We ran PBE0-D3(BJ) on gaseous WOCl and found that its W-Cl distance (centre to ligand) is 2.291 Å, its W-O distance (centre to ligand) is 1.682 Å, its intrinsic atomic orbital charge on the central W is 0.99 e and its Bader charge on the central W is 1.51 e.
We ran ωB97X-D3(BJ) on the first-order saddle point on the gas-phase potential energy surface for WCl$_5$ + C$_6$H$_5$OH → W(OC$_6$H$_5$)Cl$_4$ + HCl (doublet path; second reactant: a molecular model of a phenolic hydroxyl; surface modeled: an oxidised carbon mask, or a resist) and found that its W-Cl distance (breaking bond) is 2.62 Å, its W-Cl Mayer bond order (breaking bond) is 0.48, its H-O distance (breaking bond) is 1.34 Å, its H-O Mayer bond order (breaking bond) is 0.27, its W-O distance (forming bond) is 1.99 Å and its W-O Mayer bond order (forming bond) is 0.74.
We ran ωB97X-D3(BJ) on the gas-phase reaction WCl5 + cyclo[OSiH2OSiH2] → W(OSiH2OSiH2Cl)Cl4 (second reactant: a molecular model of a siloxane ring of two Si; surface modeled: silica) and found that its W-Cl distance (reacting bond in the first reactant) is 2.30 Å, its W-Cl Mayer bond order (reacting bond in the first reactant) is 1.10, its Hirshfeld charge on the W in the first reactant is 0.51 e, its Si-O distance (reacting bond in the second reactant) is 1.68 Å, its Si-O Mayer bond order (reacting bond in the second reactant) is 1.06 and its Hirshfeld charge on the Si at the reaction site in the second reactant is 0.5 e.
When gaseous WCl⁻ (quintet, anion of: tungsten monochloride) is calculated with ωB97X-D3(BJ), the W-Cl distance is 2.369 Å.